r²SCAN+rVV10 predicts that an unsupported 2-cation-layer ZrO<sub>2</sub> (101) slab cleaved from the tetragonal P42/nmc phase (Miller indices refer to a 3.6 × 3.6 × 5.2 Å cell, 4 O per 45 Å² cell on each surface replaced by 2 F each) (remark: not checked against measurements; the film left that phase as it relaxed, and what it became depends on the search; the phase may yet survive in DFT) has a mean bond length of F bound to 2 cations (inside the film) of 2.22 Å, a mean Bader charge of F bound to 2 cations (inside the film) of -0.81 e, a mean bond length of F bound to 3 cations (inside the film) of 2.28 Å and a mean Bader charge of F bound to 3 cations (inside the film) of -0.80 e.
PBEsol (partly with r²SCAN force constants) + T-matrix and Boltzmann transport predicts that Bi<sub>C</sub> in 3C-SiC [#216] (defect charge +1, concentration 1e20 cm⁻³, carrier-phonon scattering not included) (remark: the same calculation in r2SCAN missed its lab check on dopants that give free carriers) has a lattice thermal conductivity at 300 K with defect scattering from the mass difference only of 150 W/m-K.
HSE06 on r²SCAN+rVV10 geometries predicts that HfO<sub>2</sub> in the antipolar orthorhombic Pbca structure with a non-compensated O vacancy content of 3.12% (per O site) (in its most stable orientation for a coherent match to the (001) plane of the polar polymorph under 0% biaxial strain, Hf<sub>32</sub>O<sub>62</sub> supercell) (remark: not checked against measurements) has a computed E<sub>g</sub> (counting any defect levels) of 2.2 eV.
optB88-vdW//rev-vdW-DF2 predicts that the formation of B* and N* from BN* on the Si-terminated IrSi(011) slab (bulk lattice parameters b < a < c) (remark: the same calculation in rev-vdW-DF2 missed its lab check) has a forward barrier E<sub>a</sub>,fwd, referenced to the adsorbed reactant of 2.85 eV.
ωB97X-D3(BJ) predicts that the transition state of the gas-phase reaction Hf(CH3O)(MeCp)2(CH3) + cyclo[NHSiH2NHSiH2] → Hf(cyclo[NSiH2NHSiH2])(CH3O)(MeCp)(CH3) + MeCpH (singlet path; second reactant: a molecular model of a silazane ring of two Si; surface modeled: silicon nitride; MeCpH: 1-methylcyclopentadiene) has an unsigned imaginary frequency ν<sub>i</sub> of 1365 cm⁻¹ and a net Hirshfeld charge on the first reactant moiety of 0.05 e.
r²SCAN gives Br<sub>O</sub> in monoclinic HfO<sub>2</sub> (net charge +1, at the O lattice position having 3 Hf atoms 2.04 to 2.14 Å away) (remark: such values missed their lab check, which had only other elements; the frozen core may make Hf's shifts 10 to 20% too large) an initial-state Hf 4f core-level shift (CLS) in binding energy vs. pristine bulk, mean over 2 atoms 2.5 Å from the defect centre of 0.32 eV, a Hf 4f initial-state CLS (binding-energy scale, perfect-crystal reference) of one atom at a distance of 2.7 Å from the defect centre of 0.49 eV, a Hf 4f initial-state CLS (binding-energy scale, perfect-crystal reference) of one atom at a distance of 3.1 Å from the defect centre of 0.24 eV, a Hf 4f initial-state CLS (binding-energy scale, perfect-crystal reference) of one atom at a distance of 3.3 Å from the defect centre of 0.27 eV and a Hf 4f initial-state CLS (binding-energy scale, perfect-crystal reference) of one atom at a distance of 3.4 Å from the defect centre of 0.34 eV.
r²SCAN gives the non-dissociated 60° dislocation in BAs [#216] (Burgers vector 1/2⟨110⟩, line along ⟨110⟩, glide plane (111), core structure: glide set, with a 5/7 ring and a single period, dipole array with cores 17 Å apart) (remark: not checked against measurements) a min. ΔV<sub>Voronoi</sub>/V<sub>bulk</sub>, B core of -10.1 % and a maximum change in atomic Voronoi volume relative to bulk at the B core of 16.4 %.
r²SCAN predicts that SiO2 [P3121] (α-quartz structure, in tension along [2-1-10], other stresses relaxed) (remark: past the first instability in r2SCAN; on a coarse k-mesh that may miss the band edges) has a band-gap energy at the highest point of the r2SCAN stress–strain curve of 2.46 eV.